We ran DFT (r2SCAN) on the (110) surface of PrNi2Bi2 (P4/nmm) (no spin) and found that its surface energy γ is 0.78 J/m^2.
When the (10-1) surface of La2B4O9 (P-1) is calculated with DFT (r2SCAN) (remark: about 1.4 eV less on a face of like energy), the χ (semilocal DFT) is 1.87 eV and the semi-local DFT ionization potential (IP) is 7.17 eV.
We ran DFT (r2SCAN) on PrPd2In (P63/mmc) and found that its compression modulus is 97 GPa.
We ran r2SCAN+rVV10 on Co2NbGa (P4/mmm) and found that its G-modulus is 83 GPa and its E-modulus is 219 GPa.
We ran DFT (r2SCAN) on a neutral O vacancy in GdPd2O4 (I41/a) and found that its vacancy-induced change in total magnetic moment is 0.40 Bohr magnetons.
We ran r2SCAN+rVV10 on the (0001) surface of WMo3Se8 (P-6m2) and found that its χ (semilocal DFT) is 4.19 eV and its semi-local DFT ionization potential (IP) is 5.14 eV.
When Cd2ZnTe2Se (Cmc21) is calculated with hybrid DFT (HSE06), the calculated E_g^dir is 1.67 eV, the calculated band gap in the presence of spin-orbit coupling is 1.44 eV, the calculated density is 5.60 g cm⁻³ and the E_hull (compound itself excluded from the hull) is 33 meV atom⁻¹.
When Y6GaTe3S2 (C2/m) is calculated with r2SCAN+rVV10, the average volume per atom is 25.7 Å3/atom.